r2SCAN gives Mo$_2$YSi$_2$C (space group P4/mmm) a density of states within about 0.4 eV of the Fermi energy of 0.494 states/eV per atom.
PBEsol gives a neutral Sb-on-Ti antisite in TiNi9Sb2 (space group P4/mmm) (48-atom cell, from the pure elements) a formation enthalpy of 1.4 eV.
r2SCAN gives neutral F in an interstitial position (F$_{i}$) in FeSrBaO$_4$ (space group Cmcm) (supercell size: 28 atoms) (remark: doubtful: the cells may differ in a second way, such as a distortion that only some of them made, so their differences needn't come from the stated change) a density of states within about 0.4 eV of the Fermi energy of 0.088 states/eV per atom, a spin polarization P close to the Fermi level of 34.87 % and a net spin magnetic moment per cell of 16.83 μB.
LDA gives a neutral Cr-on-Cu antisite in CrPt6Cu (space group Fm-3m) (32-atom cell) (remark: doubtful) a net spin magnetic moment per cell of 11.81 μB.
MACE-MPA-0 (machine-learned potential) gives TiNi5Cu2 (space group I4/mmm) a wavenumber of the lowest-lying optical phonon at the Brillouin zone centre (negative if imaginary) of 132.7 cm^-1.
GAM gives a S atom occupying a Se lattice site (SSe) (site 1 of 2) in Pd$_5$Se$_4$ (space group P2$_1$/c) (1 in every 16 substituted) a density of states within about 0.4 eV of the Fermi energy of 0.482 states/eV per atom.
r2SCAN gives the SrBa$_2$SeO$_6$ (110) surface (space group Fm-3m) (5.9-Å-thick slab) an ionisation energy of 4.4 eV.
HSE06 gives La$_3$GeSe$_2$ (space group C2/m) a density of states within about 0.4 eV of the Fermi energy of 0.287 states/eV per atom.
HSE06 gives AuMgP (space group P3m1) a density of states within about 0.4 eV of the Fermi energy of 0.161 states/eV per atom.
mBEEF predicts that PdMoTi$_2$ (space group Fm-3m) has a density of states within about 0.4 eV of the Fermi energy of 0.530 states/eV per atom.
r2SCAN predicts that Sc2Pt4SiGe (space group Amm2) has a theoretical density of 12.41 g/cm^3, a mean nearest-neighbor separation of 2.548 Å, a unit cell dimension a of 7.052 Å, a cell parameter along the b axis of 3.689 Å, a lattice parameter c of 9.987 Å and an average distance d$_{avg}$ from Si to the 9 nearest atoms of 2.603 Å.
r²SCAN-L gives the Sn$_3$AsTe$_2$ (110) surface (space group I4/mmm) (12.1-Å-thick slab) (remark: doubtful: it includes the strain energy of another functional's geometry) a specific surface energy of 0.2 J/m2.